Simulation summary

MgCd4STe4 [Cm, #8], (010)-oriented surface, 9.1 Å thin film by PBE -> electron affinity 3.9 eV
ordered W0.5Mo0.5S2 [Cm, #8], two-dimensional structure, 2-layer slab by r2SCAN+rVV10 (remark: doubtful) -> electron affinity 4.2 eV